Q: What does DFT (PBEsol) give for intermetallic Zr3Ni in Cmcm?
A: The phonon-limited resistivity at 300 K is 84.9 μΩ cm.

Task: estimate the r2SCAN meta-GGA result for the cesium indium hydride CsInH4 in R3m.
Answer: volume 22.7 Å³ per atom

Task: estimate the HSE06 hybrid DFT result for CdBeGeSe4 in I-4.
Answer: calculated least direct gap 2.85 eV

Q: What does r2SCAN+D4 give for TeCl2 in P21/m?
A: The density is 3.73 g/cm³ and the energy above competing phases is 100 meV/atom.

Task: estimate the r2SCAN meta-GGA result for the lithium lead oxide Li2PbO3 in C2/c.
Answer: shear modulus 53 GPa and Young's modulus 133 GPa

Task: estimate the r2SCAN meta-GGA result for BaBeSiO4 in R3.
Answer: shear modulus 22.3 GPa and Young's modulus 62 GPa

Q: What does DFT (PBEsol) give for intermetallic LiPt2Be in Fm-3m?
A: The phonon-limited resistivity at 300 K along the best direction is 2.53 μΩ cm, the ratio of the highest to the lowest resistivity by direction is 1.00, the phonon-limited resistivity at 77 K by Ziman's formula is 0.36 μΩ cm, the rise of the phonon-limited resistivity with temperature at 300 K is 0.40 % per K, the Drude lifetime of the electrons at 300 K is 32.9 fs and the plasma energy in PBEsol is 7.68 eV.

Q: What does r2SCAN meta-GGA give for La3CuGeO7 in P63?
A: The magnetic moment is 0.00 μB per atom.

Task: estimate the r2SCAN+rVV10 result for KSbTe in Cmme.
Answer: share of sunlight that a flat surface absorbs 36 %, plasmonic quality −ε1/ε2 at 1064 nm 2.26, reflectance at 1064 nm 65 %, transmittance of daylight through a film 10 nm thick 62 % and contrast of the reflectance between polarisations at 1064 nm 85 points

Task: estimate the isotropic Eliashberg theory in r2SCAN result for intermetallic LiAu2Sn in Pmmn.
Answer: superconducting temperature by isotropic Eliashberg theory 0.7 K

Q: What does r2SCAN meta-GGA give for HgTaS2 in Pbcm (wavelength: 1016, thickness: 10)?
A: The redness a* is 6, the yellowness b* is -8, the chroma C* is 10, the share of sunlight that a flat surface absorbs is 60 %, the transmittance of daylight through a film 10 nm thick is 72 % and the width of the hyperbolic range of photon energy is 1.49 eV.

Q: What does r2SCAN meta-GGA give for intermetallic MgPdPb in F-43m?
A: The least plasma energy over polarisations is 7.05 eV, the share of sunlight that a flat surface absorbs is 26 %, the plasmonic quality −ε1/ε2 at 633 nm is 2.98, the reflectance at 633 nm is 84 % and the transmittance of daylight through a film 10 nm thick is 65 %.